Relaxed structures from a DFT study of Al on Cd's site at the Cd core of the Frank partial of interstitial type in CdTe (F-43m)

They can include metastable forms and reference structures, such as a clean host or a free molecule. Learned potentials proposed many of the starting structures, and made any amorphous part.

The defect in the dipole's cell (AlCd311Te312, charge +1), relaxed in r2SCAN:
624
Lattice="24.1519 -24.6526 0.0031 23.9229 24.6526 -0.1369 0 0 18.5481" pbc="T T T"
Cd 41.697 2.245 -0.074
Te 33.542 3.32 -0.063
Te 19.861 7.138 -0.052
Te 28.039 7.089 -0.079
Cd 22.585 8.012 -0.066
Cd 30.713 8.107 -0.104
Cd 38.485 9.272 -0.132
Te 22.671 10.866 -0.088
Te 30.76 10.979 -0.118
Cd 25.367 11.789 -0.102
Cd 17.413 12.18 -0.061
Te 17.39 15.014 -0.083
Te 27.932 -15.609 -0.029
Cd 30.622 -14.75 -0.022
Te 14.684 -12.542 0.008
Te 30.639 -11.932 -0.025
Te 22.633 -11.833 -0.028
Cd 17.249 -11.267 -0.012
Cd 33.407 -11.323 -0.022
Cd 25.301 -10.852 -0.031
Te 33.376 -8.465 -0.024
Te 17.357 -8.421 -0.009
Cd 12.053 -8.174 0.02
Te 25.339 -8.011 -0.03
Cd 36.15 -7.91 -0.008
Cd 19.932 -7.169 -0.023
Cd 28.04 -7.108 -0.028
Te 12.221 -5.346 0.048
Cd 6.768 -5.11 0.008
Te 36.125 -5.016 0.034
Te 19.961 -4.307 -0.02
Te 28.103 -4.257 -0.026
Cd 30.84 -3.426 -0.019
Cd 22.635 -3.309 -0.025
Te 6.709 -2.29 -0.006
Te 22.613 -0.451 -0.029
Te 30.842 -0.54 0.013
Cd 17.049 0.307 -0.026
Cd 33.552 0.363 -0.01
Cd 25.332 0.461 -0.021
Te 17.012 3.325 0.026
Te 25.304 3.313 -0.042
Cd 28.025 4.233 -0.047
Cd 19.74 4.253 -0.026
Cd 35.857 5.04 -0.048
Te 11.853 8.562 0.028
Cd 14.691 8.778 -0.021
Te 14.632 11.652 -0.037
Cd 11.821 5.803 0.297
Cd 37.75 1.964 1.084
Cd 40.521 -1.383 2.007
Te 8.079 1.552 2.004
Te 43.123 -2.362 2.115
Cd 13.665 -1.042 2.095
Cd 45.524 2.402 2.149
Cd 39.955 5.74 2.144
Cd 24.099 23.219 2.126
Te 40.238 -5.789 2.186
Cd 42.999 -5.175 2.176
Te 16.003 -4.69 2.237
Cd 8.06 -1.247 2.222
Te 40.347 1.39 2.205
Cd 5.378 2.393 2.175
Te 12.857 4.113 2.237
Te 37.396 4.484 2.246
Te 32.1 7.183 2.213
Cd 26.661 8.015 2.24
Cd 34.559 8.676 2.158
Te 26.725 10.866 2.217
Te 34.688 11.52 2.182
Cd 21.37 11.869 2.23
Cd 29.392 11.888 2.201
Te 21.404 14.711 2.198
Te 29.454 14.743 2.187
Cd 24.1 15.598 2.194
Cd 16.077 16.037 2.223
Cd 32.042 15.953 2.183
Te 24.102 18.434 2.167
Cd 26.759 19.413 2.17
Te 24.219 -23.263 2.266
Te 21.389 -19.444 2.294
Cd 24.016 -18.42 2.287
Te 16.015 -16.098 2.306
Te 31.923 -15.747 2.284
Te 23.962 -15.597 2.29
Cd 18.607 -14.913 2.297
Cd 26.62 -14.631 2.284
Te 34.685 -12.343 2.319
Te 18.654 -12.082 2.301
Cd 13.289 -11.764 2.33
Te 26.634 -11.803 2.29
Cd 21.264 -10.932 2.291
Cd 29.333 -10.929 2.291
Te 37.424 -9.039 2.297
Te 21.309 -8.085 2.292
Te 29.365 -8.092 2.292
Cd 15.942 -7.547 2.278
Cd 32.114 -7.357 2.291
Cd 23.978 -7.084 2.291
Te 8.223 -5.869 2.302
Te 32.146 -4.486 2.299
Te 24.025 -4.234 2.288
Cd 18.556 -3.401 2.3
Cd 26.73 -3.316 2.294
Te 2.817 -2.403 2.301
Te 34.905 -0.858 2.337
Te 18.5 -0.514 2.3
Te 26.741 -0.462 2.298
Cd 29.46 0.44 2.331
Cd 21.203 0.47 2.287
Te 21.16 3.333 2.291
Te 29.433 3.303 2.274
Cd 23.897 4.225 2.28
Cd 32.128 4.286 2.252
Cd 15.645 4.591 2.269
Te 5.05 5.205 2.265
Cd 7.697 6.097 2.274
Te 23.956 7.078 2.254
Te 15.835 7.512 2.284
Cd 18.589 8.215 2.269
Te 18.642 11.076 2.257
Cd 13.339 12.742 2.283
Te 13.427 -8.926 2.357
Cd 10.8 -4.61 2.363
Cd 34.916 -3.796 2.371
Cd 10.536 9.483 2.378
Te 10.87 -1.771 2.462
Cd 37.042 0.033 4.05
Te 39.033 -2.052 4.307
Cd 11.778 5.477 4.444
Cd 25.514 -22.245 4.547
Cd 38.897 -4.842 4.512
Cd 44.389 -1.42 4.452
Te 4.008 1.437 4.475
Te 44.287 1.384 4.455
Cd 8.973 2.36 4.533
Te 41.384 5.063 4.478
Te 35.964 7.902 4.474
Cd 30.716 8.108 4.533
Cd 38.497 9.256 4.49
Te 22.676 10.867 4.548
Te 30.761 10.98 4.52
Cd 25.371 11.796 4.535
Cd 33.295 12.319 4.502
Te 25.424 14.642 4.511
Te 17.365 15.002 4.54
Cd 28.089 15.637 4.504
Cd 20.114 15.691 4.523
Te 20.13 18.514 4.494
Te 28.103 18.479 4.48
Cd 22.814 19.409 4.49
Te 22.858 22.239 4.458
Te 25.3 -19.421 4.595
Cd 20.072 -18.527 4.619
Cd 27.937 -18.444 4.589
Te 20.005 -15.718 4.618
Te 27.92 -15.624 4.597
Cd 30.605 -14.765 4.584
Cd 22.635 -14.656 4.611
Te 14.7 -12.556 4.632
Te 30.624 -11.945 4.607
Te 22.631 -11.826 4.613
Cd 33.383 -11.312 4.635
Cd 17.248 -11.244 4.609
Cd 25.301 -10.85 4.61
Te 9.502 -9.493 4.645
Te 33.35 -8.468 4.618
Te 17.34 -8.396 4.595
Te 25.339 -8.01 4.611
Cd 36.129 -7.95 4.622
Cd 19.929 -7.182 4.61
Cd 28.041 -7.108 4.613
Cd 6.796 -5.08 4.598
Te 19.971 -4.32 4.599
Te 28.099 -4.257 4.615
Cd 14.688 -3.945 4.629
Cd 30.837 -3.43 4.617
Cd 22.642 -3.309 4.604
Te 6.822 -2.249 4.56
Cd 4.138 -1.383 4.59
Te 22.624 -0.453 4.599
Cd 17.098 0.407 4.625
Cd 33.568 0.364 4.614
Cd 25.341 0.46 4.616
Cd 41.64 2.272 4.568
Te 25.31 3.313 4.599
Te 33.539 3.321 4.575
Te 16.965 3.365 4.588
Cd 28.03 4.234 4.592
Cd 19.721 4.253 4.601
Cd 35.847 5.052 4.586
Te 8.972 5.165 4.598
Te 19.86 7.138 4.59
Te 28.042 7.09 4.558
Cd 22.586 8.012 4.573
Te 11.836 8.322 4.63
Cd 14.643 8.742 4.587
Te 14.593 11.611 4.602
Cd 17.373 12.164 4.566
Cd 12.029 -8.13 4.676
Te 12.136 -5.295 4.75
Te 36.077 -5.067 4.66
Te 14.581 -1.086 4.683
Te 30.853 -0.542 4.65
Te 11.715 1.759 4.94
Cd 11.551 -1.102 5.088
Cd 37.707 2.002 5.714
Cd 40.461 -1.397 6.655
Te 40.228 -5.811 6.821
Cd 42.982 -5.16 6.81
Te 43.086 -2.352 6.754
Te 7.678 1.392 6.797
Cd 45.555 2.382 6.76
Cd 39.955 5.768 6.796
Cd 34.558 8.675 6.794
Te 34.688 11.517 6.818
Cd 29.391 11.888 6.839
Te 21.409 14.696 6.841
Te 29.445 14.742 6.826
Cd 24.102 15.596 6.829
Cd 32.026 15.962 6.822
Te 24.119 18.432 6.802
Cd 26.778 19.415 6.798
Cd 24.155 23.241 6.757
Te 24.275 -23.241 6.886
Te 21.395 -19.459 6.927
Te 29.203 -19.404 6.919
Cd 24.017 -18.43 6.912
Te 31.904 -15.71 6.916
Te 23.968 -15.606 6.924
Cd 18.601 -14.892 6.93
Cd 26.628 -14.645 6.921
Te 34.686 -12.393 6.93
Te 18.643 -12.061 6.932
Cd 13.298 -11.788 6.949
Te 26.631 -11.814 6.927
Cd 21.26 -10.926 6.932
Cd 29.329 -10.943 6.928
Te 37.416 -9.052 6.934
Te 21.305 -8.079 6.932
Te 29.359 -8.105 6.931
Cd 15.972 -7.612 6.943
Cd 32.104 -7.36 6.939
Cd 23.975 -7.078 6.928
Te 8.159 -5.86 6.948
Te 16.09 -4.76 6.93
Te 32.132 -4.492 6.939
Te 24.019 -4.228 6.929
Cd 18.603 -3.387 6.918
Cd 26.726 -3.313 6.934
Te 2.867 -2.397 6.9
Cd 8.066 -1.423 6.949
Te 18.543 -0.507 6.921
Te 26.746 -0.459 6.94
Cd 21.23 0.476 6.916
Te 40.307 1.386 6.852
Cd 5.074 2.439 6.873
Te 21.154 3.339 6.919
Te 29.435 3.3 6.914
Cd 23.891 4.23 6.913
Cd 32.128 4.283 6.89
Te 37.392 4.522 6.886
Cd 7.711 6.15 6.905
Te 23.96 7.083 6.891
Te 32.101 7.181 6.851
Te 15.81 7.499 6.921
Cd 26.665 8.017 6.876
Cd 18.581 8.219 6.904
Cd 10.536 9.414 6.921
Te 26.724 10.867 6.854
Te 18.629 11.078 6.886
Cd 21.366 11.855 6.866
Cd 13.33 12.734 6.925
Cd 16.073 16.019 6.859
Te 16.009 -16.072 6.953
Te 13.441 -8.952 6.969
Cd 34.909 -3.83 6.994
Te 34.894 -0.889 6.974
Cd 29.473 0.436 6.971
Cd 15.906 4.544 6.978
Cd 10.69 -4.534 7.081
Te 12.978 4.727 7.1
Te 10.739 -1.765 7.599
Te 12.018 2.143 7.646
Cd 37.075 0.007 8.607
Te 14.532 -0.917 8.82
Cd 9.218 2.52 8.802
Te 39.04 -2.06 9.025
Cd 44.414 -1.416 9.049
Cd 38.893 -4.855 9.134
Te 44.285 1.388 9.073
Te 41.391 5.054 9.116
Te 35.96 7.921 9.12
Cd 38.493 9.275 9.139
Cd 33.297 12.317 9.14
Cd 28.077 15.626 9.145
Te 20.138 18.528 9.122
Te 28.072 18.465 9.131
Cd 22.824 19.419 9.115
Te 22.886 22.248 9.079
Cd 25.461 -22.231 9.24
Te 25.288 -19.409 9.238
Cd 20.076 -18.525 9.243
Cd 27.926 -18.435 9.239
Te 20.002 -15.715 9.246
Te 27.925 -15.617 9.245
Cd 22.635 -14.661 9.24
Te 30.626 -11.946 9.249
Te 22.634 -11.829 9.246
Cd 25.302 -10.849 9.244
Te 33.351 -8.492 9.249
Te 25.339 -8.009 9.246
Cd 28.041 -7.105 9.247
Cd 14.662 -3.763 9.156
Te 22.616 -0.45 9.246
Cd 17.048 0.308 9.247
Te 3.937 1.422 9.226
Cd 41.626 2.257 9.185
Te 25.306 3.315 9.232
Te 33.546 3.325 9.214
Cd 28.027 4.234 9.229
Cd 19.739 4.253 9.247
Cd 35.841 5.078 9.225
Te 9.052 5.261 9.214
Te 19.861 7.139 9.22
Te 28.042 7.09 9.195
Cd 22.585 8.014 9.208
Cd 30.717 8.107 9.17
Te 22.67 10.868 9.19
Te 30.762 10.979 9.156
Te 14.629 11.65 9.239
Cd 25.366 11.792 9.172
Cd 17.406 12.194 9.208
Te 25.413 14.636 9.152
Te 17.379 15.029 9.184
Cd 20.13 15.706 9.158
Cd 30.615 -14.763 9.252
Te 14.687 -12.539 9.282
Cd 17.251 -11.264 9.263
Cd 33.393 -11.347 9.251
Te 9.507 -9.496 9.27
Te 17.359 -8.419 9.265
Cd 12.054 -8.175 9.292
Cd 36.126 -7.958 9.258
Cd 19.933 -7.167 9.252
Te 12.222 -5.347 9.32
Cd 6.764 -5.11 9.283
Te 36.074 -5.075 9.294
Te 19.963 -4.306 9.255
Te 28.105 -4.254 9.251
Cd 30.842 -3.422 9.258
Cd 22.637 -3.308 9.25
Te 6.702 -2.29 9.272
Cd 4.041 -1.398 9.262
Te 30.877 -0.535 9.293
Cd 33.599 0.369 9.253
Cd 25.335 0.461 9.254
Te 17.012 3.326 9.3
Te 11.852 8.561 9.303
Cd 14.691 8.776 9.254
Cd 11.82 5.803 9.57
Cd 37.666 2.025 10.235
Cd 40.537 -1.353 11.297
Te 8.082 1.551 11.278
Cd 42.989 -5.169 11.44
Te 43.127 -2.356 11.373
Cd 13.666 -1.043 11.367
Cd 5.382 2.394 11.445
Cd 45.521 2.401 11.38
Cd 39.952 5.754 11.425
Cd 34.558 8.678 11.447
Te 24.1 18.436 11.445
Cd 26.758 19.413 11.449
Cd 24.095 23.219 11.436
Te 24.216 -23.262 11.541
Te 40.229 -5.784 11.467
Te 16.003 -4.689 11.51
Cd 8.061 -1.248 11.494
Te 40.258 1.405 11.483
Te 29.437 3.304 11.549
Te 12.858 4.119 11.513
Cd 32.133 4.284 11.53
Te 37.392 4.502 11.514
Cd 15.647 4.592 11.543
Te 5.051 5.206 11.538
Cd 7.698 6.098 11.548
Te 23.956 7.08 11.527
Te 32.102 7.182 11.49
Cd 26.661 8.016 11.512
Cd 18.59 8.218 11.54
Te 26.726 10.866 11.489
Te 18.641 11.079 11.522
Te 34.687 11.522 11.462
Cd 21.37 11.872 11.511
Cd 29.393 11.889 11.474
Te 21.403 14.713 11.489
Te 29.455 14.743 11.459
Cd 24.099 15.6 11.471
Cd 16.075 16.041 11.501
Cd 32.044 15.952 11.456
Te 21.392 -19.444 11.563
Cd 24.018 -18.418 11.558
Te 16.013 -16.087 11.589
Te 31.923 -15.746 11.559
Te 23.963 -15.595 11.562
Cd 18.608 -14.908 11.57
Cd 26.621 -14.629 11.558
Te 34.685 -12.343 11.594
Te 18.655 -12.078 11.577
Cd 13.289 -11.762 11.603
Te 26.635 -11.8 11.564
Cd 21.266 -10.93 11.566
Cd 29.335 -10.926 11.566
Te 37.424 -9.04 11.573
Te 13.427 -8.924 11.631
Te 21.311 -8.083 11.567
Te 29.368 -8.089 11.567
Cd 15.942 -7.547 11.552
Cd 32.117 -7.353 11.564
Cd 23.98 -7.082 11.567
Te 8.224 -5.87 11.574
Cd 10.801 -4.611 11.635
Te 32.153 -4.481 11.577
Te 24.028 -4.232 11.563
Cd 34.928 -3.81 11.623
Cd 18.556 -3.401 11.573
Cd 26.733 -3.314 11.571
Te 2.814 -2.403 11.592
Te 34.958 -0.865 11.636
Te 18.5 -0.513 11.572
Te 26.749 -0.459 11.57
Cd 29.471 0.441 11.598
Cd 21.201 0.471 11.559
Te 21.16 3.334 11.564
Cd 23.897 4.226 11.553
Te 15.836 7.514 11.56
Cd 13.339 12.741 11.56
Te 10.871 -1.772 11.735
Cd 10.536 9.483 11.653
Cd 37.116 0.029 13.296
Cd 44.357 -1.392 13.695
Te 4.015 1.44 13.747
Te 44.309 1.404 13.721
Cd 11.778 5.481 13.721
Cd 25.525 -22.232 13.806
Cd 38.951 -4.837 13.812
Te 6.829 -2.249 13.836
Te 39.209 -2.016 13.795
Cd 41.658 2.258 13.76
Cd 8.978 2.361 13.806
Te 41.382 5.044 13.758
Te 28.04 7.091 13.83
Te 35.967 7.892 13.76
Cd 22.586 8.011 13.847
Cd 30.714 8.109 13.806
Cd 38.49 9.265 13.765
Te 22.678 10.867 13.824
Te 30.76 10.98 13.794
Cd 25.373 11.795 13.808
Cd 17.379 12.156 13.836
Cd 33.293 12.321 13.781
Te 25.428 14.641 13.784
Te 17.372 14.995 13.809
Cd 28.093 15.636 13.777
Cd 20.112 15.717 13.808
Te 20.119 18.549 13.779
Te 28.108 18.478 13.754
Cd 22.817 19.41 13.766
Te 22.817 22.245 13.76
Te 25.306 -19.411 13.867
Cd 20.073 -18.535 13.886
Cd 27.945 -18.435 13.861
Te 20.004 -15.725 13.89
Te 27.928 -15.615 13.87
Cd 30.612 -14.751 13.858
Cd 22.634 -14.658 13.883
Te 14.697 -12.55 13.909
Te 30.637 -11.931 13.881
Te 22.633 -11.827 13.888
Cd 33.396 -11.289 13.908
Cd 17.248 -11.243 13.884
Cd 25.302 -10.849 13.885
Te 9.503 -9.492 13.92
Te 17.339 -8.396 13.87
Te 33.374 -8.442 13.891
Cd 12.029 -8.129 13.95
Te 25.342 -8.009 13.886
Cd 36.154 -7.912 13.892
Cd 19.929 -7.182 13.885
Cd 28.045 -7.105 13.888
Cd 6.8 -5.08 13.871
Te 36.13 -5.019 13.929
Te 19.971 -4.32 13.873
Te 28.106 -4.254 13.891
Cd 14.689 -3.945 13.903
Cd 30.844 -3.425 13.894
Cd 22.641 -3.309 13.877
Cd 4.147 -1.379 13.87
Te 22.623 -0.452 13.87
Te 30.861 -0.538 13.92
Cd 17.099 0.408 13.899
Cd 33.578 0.359 13.889
Cd 25.34 0.461 13.884
Te 25.309 3.314 13.871
Te 33.55 3.318 13.853
Te 16.966 3.366 13.862
Cd 28.029 4.235 13.864
Cd 19.721 4.253 13.874
Cd 35.863 5.042 13.868
Te 8.972 5.167 13.873
Te 19.86 7.138 13.861
Te 11.838 8.326 13.907
Cd 14.645 8.745 13.863
Te 14.596 11.615 13.88
Te 12.136 -5.294 14.024
Te 14.583 -1.086 13.955
Te 11.719 1.76 14.21
Cd 11.554 -1.101 14.36
Cd 37.723 1.983 14.989
Te 42.96 -2.275 16.028
Al 40.505 -1.315 15.976
Cd 45.593 2.403 16.02
Cd 24.157 23.253 16.031
Te 40.235 -5.864 16.106
Cd 42.948 -5.144 16.085
Te 40.394 1.284 16.108
Te 7.679 1.394 16.069
Cd 5.077 2.446 16.146
Cd 39.967 5.791 16.065
Te 32.097 7.181 16.125
Cd 26.664 8.016 16.149
Cd 34.555 8.671 16.076
Te 26.725 10.866 16.128
Te 34.687 11.512 16.095
Cd 21.366 11.86 16.14
Cd 29.391 11.887 16.112
Te 21.412 14.703 16.113
Te 29.447 14.741 16.1
Cd 24.109 15.594 16.102
Cd 16.074 15.959 16.138
Cd 32.027 15.964 16.096
Te 24.126 18.431 16.074
Cd 26.786 19.415 16.071
Te 24.301 -23.231 16.154
Te 21.402 -19.448 16.199
Te 29.206 -19.398 16.193
Cd 24.027 -18.42 16.185
Te 16.009 -16.061 16.228
Te 31.906 -15.704 16.19
Te 23.972 -15.598 16.197
Cd 18.61 -14.892 16.204
Cd 26.634 -14.638 16.195
Te 34.686 -12.385 16.205
Te 18.644 -12.062 16.206
Cd 13.293 -11.786 16.226
Te 26.638 -11.808 16.201
Cd 21.261 -10.926 16.206
Cd 29.337 -10.935 16.202
Te 13.439 -8.95 16.244
Te 37.413 -9.04 16.211
Te 21.305 -8.08 16.206
Te 29.371 -8.096 16.205
Cd 15.971 -7.612 16.218
Cd 32.115 -7.347 16.213
Cd 23.974 -7.078 16.202
Te 8.163 -5.858 16.222
Te 16.089 -4.76 16.205
Te 32.156 -4.479 16.214
Te 24.018 -4.228 16.202
Cd 18.602 -3.387 16.192
Cd 26.725 -3.313 16.207
Te 2.863 -2.397 16.173
Cd 8.075 -1.421 16.223
Te 18.542 -0.507 16.194
Te 26.739 -0.459 16.209
Cd 29.462 0.439 16.232
Cd 21.23 0.476 16.189
Te 21.153 3.339 16.192
Te 29.434 3.302 16.185
Cd 23.89 4.228 16.186
Cd 32.128 4.283 16.163
Te 37.43 4.491 16.162
Cd 7.714 6.156 16.179
Te 23.959 7.08 16.165
Te 15.811 7.499 16.195
Cd 18.584 8.215 16.178
Cd 10.537 9.421 16.196
Te 18.632 11.075 16.159
Cd 13.328 12.741 16.201
Cd 34.933 -3.811 16.271
Te 34.883 -0.869 16.262
Cd 15.906 4.544 16.253
Cd 10.694 -4.532 16.356
Te 12.978 4.728 16.375
Te 10.747 -1.762 16.873
Te 12.017 2.144 16.917
Cd 37.048 0.097 17.866
Te 39.144 -2.017 18.108
Te 14.533 -0.917 18.096
Cd 9.216 2.522 18.076
Te 44.346 1.399 18.341
Te 22.851 22.249 18.327
Cd 38.945 -4.84 18.4
Cd 14.662 -3.762 18.432
Cd 44.387 -1.399 18.361
Te 41.39 5.028 18.373
Te 35.966 7.891 18.388
Cd 33.294 12.32 18.413
Te 25.417 14.633 18.425
Cd 28.08 15.624 18.418
Cd 20.132 15.726 18.422
Te 28.077 18.463 18.404
Te 20.136 18.555 18.38
Cd 22.834 19.415 18.386
Cd 25.467 -22.22 18.521
Te 25.292 -19.4 18.513
Cd 20.074 -18.535 18.519
Cd 27.931 -18.427 18.514
Te 20.001 -15.725 18.521
Cd 22.633 -14.666 18.516
Te 9.505 -9.494 18.545
Cd 4.052 -1.393 18.527
Te 3.94 1.426 18.498
Te 9.053 5.262 18.488
